First-principles data

Compound; Space group; Case; Functional; Remark; Result
Ba3Mg2Cd4As6; I4/mmm, #139; -; HSE06+D3; -; total magnetic moment per atom 0.00 μB per atom
Y2NbC2; P-3m1; (01-12) surface; r2SCAN+rVV10; -; surface energy γ 1.26 J m-2
Zr2Co; I4/mcm; -; r2SCAN; -; "maximum local magnetic moment 0.87 Bohr magnetons; J_s 0.00 T; abs((N_↑ − N_↓)/(N_↑ + N_↓)) at E_F 0.00 %; energy gain of the FM state over the most stable alternative spin configuration -20 meV per magnetic atom"
LiBeP; P4/nmm, #129; -; r2SCAN+rVV10; -; bulk modulus 66 GPa
Co2AlB2; Cmmm; -; r2SCAN; -; ΔH_f -0.26 eV/atom
CaMg(O2)2(0 0 1) surface; P21/c, #14; -; r2SCAN+rVV10; -; VBM depth below vacuum 4.76 eV
RaSiO3; P-1; -; r2SCAN; -; calculated minimum direct energy gap 4.40 eV
Ta9Ir8AuGa2Ge7(1 0 5) surface; I-4m2, #119; -; r2SCAN; may be polar; surface energy γ 2.42 J m-2
K3As4OBr2Cl4F7; P1; (111) surface; r2SCAN; -; surface energy γ 0.08 J m-2
Au7InGa3Rh3O14; P63, #173; -; r2SCAN; -; ΔH_f -1.02 eV/atom
Li2NiHfO4; P2/c, #13; -; r2SCAN+U; -; calculated minimum direct energy gap 4.32 eV
BaPbHfTiS6; P21/m, #11; -; r2SCAN; -; "theoretical density 5.47 g/cm³; formation energy with respect to competing phases 30 meV/atom; E_coh per atom 4.99 eV/atom"
BeNiO2; Fdd2; -; r2SCAN+U; -; ΔH_f -1.97 eV/atom
Pb3Sn2; Cmcm; -; PBEsol; -; V/N 29.0 Å3/atom
LaSe2 (lanthanum diselenide); P4/nmm, #129; -; vdW-DF-cx; -; V/N 25.0 Å3/atom
TlBaPO4; Pnma, #62; temperature: 300; Boltzmann equation in PET-MAD, on a structure that the potential relaxed and DFT didn't; -; "coherence (tunnelling) conductivity normalised to total κ_L at 300 K (BTE, MLIP force constants) 35.12 %; 4ph share of the total scattering rate of heat-carrying phonons at 300 K (phonon BTE with an ML potential) 13.4 %; phonon mean-free-path at a normalised accumulated thermal conductivity of 0.5 at 300 K (Peierls–Boltzmann equation, ML interatomic potential) 2.8 nm; aa component of the lattice thermal conductivity tensor at 300 K (phonon Boltzmann equation, ML interatomic potential) 0.75 W m⁻¹ K⁻¹; bb component of the lattice thermal conductivity tensor at 300 K (BTE with MLIP force constants) 0.92 W m⁻¹ K⁻¹; κ_ph ∥ c (300 K, BTE, ML potential) 0.57 W m⁻¹ K⁻¹"